According to r2SCAN, Zn3Ge2Se4S3 (#20) has a ΔHf of -0.60 eV/atom.
According to r2SCAN, La2W2O9 (#14) has a D_calc of 7.58 g/cm^3, a ΔE vs. competing phases of -28 meV atom⁻¹ and an E_coh of 6.83 eV/atom.
At the r²SCAN+rVV10 level, PbSnTe2 (#26) shows a net spin moment of 0.00 μB per atom.
According to r2SCAN, the (20-3) Sc5O7 surface (#12) has a work function Φ of 3.39 eV.
According to r2SCAN, Pd2PtAl6 (#164) has a volume of 17.1 Å³ per atom.
According to r2SCAN, MgZr7Al6 (#187) has a net spin moment of 0.00 μB per atom.
At the r2SCAN level, Co5Ni3Pt7 (Cmmm) shows a volume of 13.2 Å³ per atom.
At the r2SCAN level, HfAl (#123) shows a shear modulus of elasticity of 70 GPa and a Young's modulus of elasticity of 175 GPa.